{"compound": "Cs3Ag3P2", "space_group": "Cmcm, no. 63", "method": "HSE06", "calculated E_g (direct) [eV]": 1.73}